Simulation summary

Calculations on the gas-phase reaction P(NiPr2)3 → P(NHiPr)(NiPr2)2 + propene with ωB97M(2)//PBE0-D3(BJ) (remark: not checked against measurements) yield a single-step barrier height in enthalpy at 298 K of 269.3 kJ/mol.

Calculations on the gas-phase abstraction Ir(EtCp)(chd) + H → Ir(cyclo[C(CH2CH2)CHCHCHCH])(chd) + H2 (chd: 1,3-cyclohexadiene) with PBE0-D3(BJ)//ωB97X-D3(BJ) (remark: the same calculation in ωB97M-V missed its lab check on activation energies) yield a H(TS) − H(separated reactants) at 298 K on the doublet (S = 1/2) surface of 26.1 kJ/mol.

With ωB97M(2)//PBE0-D3(BJ), we obtain for the gas-phase reaction Sn(tBu)(NMe2)3 + HF → SnF(NMe2)3 + isobutane (remark: not checked against measurements; the barrier from the reactants' complex may be much higher) a one-step activation enthalpy at 298 K relative to the separated reactants of 104.0 kJ/mol.

Calculations on the gas-phase reaction Ga(iPr)3 + H2O → Ga(iPr)2(OH) + C3H8 with ωB97M(2)//PBE0-D3(BJ) (remark: not checked against measurements; the barrier from the reactants' complex may be much higher) yield a one-step activation enthalpy at 298 K relative to the separated reactants of 39.8 kJ/mol.

With PW6B95-D3(BJ)//ωB97X-D3(BJ), we obtain for the gas-phase oxidative addition Rh(acac)(cod) + NH3 → RhH(acac)(NH2)(cod) (acac: acetylacetonate, cod: 1,5-cyclooctadiene) (remark: the same calculation in ωB97M-V missed its lab check on activation energies) an enthalpy of activation at 298 K (singlet pathway, from separated reactants) of 173.6 kJ/mol.

With r2SCAN-D4//ωB97X-D3(BJ), we obtain for the gas-phase reaction RuCp2 + Si(OH)4 → Ru(OSi(OH)3)Cp + CpH (second reactant: a molecular model of a silanol, in a model with no Si-H; surface modeled: silica) (remark: not checked against measurements; the saddle lies below the separated products) an enthalpy of activation at 298 K (singlet pathway, from separated reactants) of 157.0 kJ/mol.

Calculations on the gas-phase reaction SnCl3(StBu) → SnCl3(SH) + Me2C=CH2 with PBE0-D3(BJ) (remark: not checked against measurements) yield a single-step barrier height in enthalpy at 298 K of 168.8 kJ/mol and a one-step entropy change on activation at 298 K and 1 bar of 20 J/(mol K).

Calculations on the gas-phase reaction Mn(EtCp)2 + HF → Mn(EtCp)F + EtCpH with PBE0-D3(BJ) (remark: not checked against measurements; a ground state's spin is unsure; the products need a change of spin; the barrier from the reactants' complex may be much higher) yield a one-step activation enthalpy at 298 K relative to the separated reactants of 113.4 kJ/mol and an Eyring activation entropy of one step at 298 K and 1 bar, with separated reactants as reference of -127 J/(mol K).

Calculations on the gas-phase reaction SiMe3(NHSiMe3) + HF → SiMe3F + SiMe3(NH2) with ωB97M-V//PBE0-D3(BJ) (remark: not checked against measurements; the barrier from the reactants' complex may be much higher) yield a one-step activation enthalpy at 298 K relative to the separated reactants of 41.3 kJ/mol, a Gibbs free energy of activation at 298 K and 1 bar (one step, relative to separated reactants) of 87 kJ/mol, a Gibbs free energy of activation at 500 K and 1 bar (one step, relative to separated reactants) of 120 kJ/mol and a Gibbs free energy of activation at 700 K and 1 bar (one step, relative to separated reactants) of 153 kJ/mol.

With PW6B95-D3(BJ)//ωB97X-D3(BJ), we obtain for the gas-phase oxidative addition CoCp(CO) + HCl → CoHCpCl(CO) (remark: the same calculation in ωB97M-V missed its lab check on activation energies) a H(TS) − H(separated reactants) at 298 K on the triplet (S = 1) surface of 38.1 kJ/mol.

Calculations on the gas-phase reaction ZnCl(OEt) → ZnCl(OH) + C2H4 with PBE0-D3(BJ) (remark: not checked against measurements) yield a single-step barrier height in enthalpy at 298 K of 243.2 kJ/mol and a one-step entropy change on activation at 298 K and 1 bar of -3 J/(mol K).

Calculations on the gas-phase reaction Sb(SiMe3)3 + H2O → Sb(SiMe3)2(OH) + SiHMe3 with ωB97M(2)//PBE0-D3(BJ) (remark: not checked against measurements; the barrier from the reactants' complex may be much higher) yield a one-step activation enthalpy at 298 K relative to the separated reactants of 235.4 kJ/mol.

Calculations on the vapor-phase conversion of Si(CH3)3(N(CH3)2) to SiH(CH3)2(N(CH3)2) through ligand exchange with BH3 (coproduct BH2CH3) with PW6B95-D3(BJ)//ωB97X-D3(BJ) (remark: not checked against measurements) yield an enthalpy of activation at 298 K (singlet pathway, from separated reactants) of 24.3 kJ/mol.

With ωB97M-V//PBE0-D3(BJ), we obtain for the gas-phase reaction V(NtBu)(NMe2)3 → V(NtBu)H(NMe2)2 + MeN=CH2 (remark: not checked against measurements) a single-step barrier height in enthalpy at 298 K of 188.3 kJ/mol, a Δ‡G (one step, 298 K, 1 bar) of 193 kJ/mol, a Δ‡G (one step, 500 K, 1 bar) of 195 kJ/mol and a Δ‡G (one step, 700 K, 1 bar) of 197 kJ/mol.

With r2SCAN-D4//PBE0-D3(BJ), we obtain for the gas-phase reaction GaEt3 + H2S → GaEt2(SH) + C2H6 (remark: not checked against measurements; the barrier from the reactants' complex may be much higher) a one-step activation enthalpy at 298 K relative to the separated reactants of 15.9 kJ/mol.

With optB88-vdW//ωB97M-V, we obtain for the gas-phase reaction BHBr2 → BBr + HBr (remark: the same calculation in ωB97M-V missed its lab check on main-group barriers; the saddle lies below the separated products) an activation enthalpy of an individual reaction step at 298 K of 299.2 kJ/mol.

Calculations on Al(CH3)2Cl + SiH2Cl2 → Al(SiHCl2)(CH3)Cl + CH4 (silylation, gas phase) with PW6B95-D3(BJ)//ωB97X-D3(BJ) (remark: not checked against measurements) yield an enthalpy of activation at 298 K (singlet pathway, from separated reactants) of 132.4 kJ/mol.

Calculations on the gas-phase reaction GeMe3(OMe) → GeHMe3 + HCHO with ωB97M-V//PBE0-D3(BJ) (remark: not checked against measurements) yield a single-step barrier height in enthalpy at 298 K of 266.3 kJ/mol, a Δ‡G (one step, 298 K, 1 bar) of 269 kJ/mol, a Δ‡G (one step, 500 K, 1 bar) of 271 kJ/mol and a Δ‡G (one step, 700 K, 1 bar) of 272 kJ/mol.

With PW6B95-D3(BJ)//ωB97X-D3(BJ), we obtain for gas-phase ligand exchange between SiHCl3 and SiH3N(CH3)2 to form SiHCl2N(CH3)2 and SiH3Cl (remark: not checked against measurements; part of the path wasn't followed, so the barrier may be higher) an enthalpy of activation at 298 K (singlet pathway, from separated reactants) of 43.4 kJ/mol.

Calculations on the gas-phase reaction Sc(OEt)3 + NH3 → Sc(NH2)(OEt)2 + EtOH with ωB97M-V//PBE0-D3(BJ) (remark: not checked against measurements; the saddle lies below the separated products; the reactants first form a complex; the barrier from the reactants' complex may be much higher) yield a one-step activation enthalpy at 298 K relative to the separated reactants of -26.3 kJ/mol, a Gibbs free energy of activation at 298 K and 1 bar (one step, relative to separated reactants) of 24 kJ/mol, a Gibbs free energy of activation at 500 K and 1 bar (one step, relative to separated reactants) of 59 kJ/mol and a Gibbs free energy of activation at 700 K and 1 bar (one step, relative to separated reactants) of 94 kJ/mol.

With ωB97M-V//PBE0-D3(BJ), we obtain for the gas-phase reaction Ga(vinyl)3 → GaH(vinyl)2 + C2H2 (remark: not checked against measurements) a single-step barrier height in enthalpy at 298 K of 222.2 kJ/mol, a Δ‡G (one step, 298 K, 1 bar) of 220 kJ/mol, a Δ‡G (one step, 500 K, 1 bar) of 217 kJ/mol and a Δ‡G (one step, 700 K, 1 bar) of 213 kJ/mol.

Calculations on the insertion reaction TiF4 + SiCl2 → Ti(SiCl2F)F3 in the gas phase with PBE0-D3(BJ)//ωB97X-D3(BJ) (remark: the same calculation in ωB97M-V missed its lab check on activation energies; a lower saddle may exist) yield an enthalpy of activation at 298 K (singlet pathway, from separated reactants) of -5.1 kJ/mol.

Calculations on the gas-phase reaction Mg(iPr-amd)2 + H2O → Mg(OH)(iPr-amd) + HiPr-amd (iPr-amd: N,N'-diisopropylacetamidinato) with ωB97M-V (remark: not checked against measurements; the saddle lies below the separated products; the reactants first form a complex; a lower saddle may have been missed; the barrier from the reactants' complex may be much higher) yield a one-step activation enthalpy at 298 K relative to the separated reactants of -43.4 kJ/mol, a Gibbs free energy of activation at 298 K and 1 bar (one step, relative to separated reactants) of 7 kJ/mol, a Gibbs free energy of activation at 500 K and 1 bar (one step, relative to separated reactants) of 42 kJ/mol, a Gibbs free energy of activation at 700 K and 1 bar (one step, relative to separated reactants) of 76 kJ/mol and an Eyring activation entropy of one step at 298 K and 1 bar, with separated reactants as reference of -170 J/(mol K).

With ωB97M(2)//PBE0-D3(BJ), we obtain for the gas-phase reaction SiH2F2 → SiF2 + H2 (remark: the same calculation in ωB97M-V missed its lab check on main-group barriers) an activation enthalpy of an individual reaction step at 298 K of 367.6 kJ/mol.